Computed values

thermal ALD of Rh on Rh(111) using sequential pulses of Rh(hfac)(CO)₂, O₃ and H₂, doses: 10 Pa for 2 s then 100 Pa for 10 s then 100 Pa for 10 s, with 5 s purges, hfac: hexafluoroacetylacetonate by a mean-field microkinetic model on rev-vdW-DF2 (worse than guessing on published processes) (remark: this model missed its lab check; the model has no sink for the precursor's carbon, so any that stays limits growth; the precursor may go on decomposing, so the real window may end far lower; the film may be impure) -> lowest deposition temperature within the ALD window, scanned from 50 to 400 °C 50 °C
Mo thermal ALD on Mo(110) with MoBr₄ as the precursor and SiH₄ as the co-reactant, doses: 10 Pa for 2 s then 100 Pa for 10 s, with 5 s purges by a mean-field microkinetic model on RPBE//rev-vdW-DF2 (worse than guessing on published processes) (remark: this model missed its lab check; some by-products' volatility is assumed) -> lowest deposition temperature within the ALD window, scanned from 50 to 400 °C 100 °C, maximum ALD window temperature in a 50–400 °C scan 400 °C
thermal ALD of Ru on Ru(0001) from RuF5, then HI, then H2, doses: 10 Pa for 2 s then 100 Pa for 10 s then 100 Pa for 10 s, with 5 s purges by a mean-field microkinetic model on r2SCAN+rVV10//rev-vdW-DF2 (worse than guessing on published processes) (remark: this model missed its lab check; the window has gaps) -> lowest deposition temperature within the ALD window, scanned from 50 to 400 °C 75 °C, maximum ALD window temperature in a 50–400 °C scan 400 °C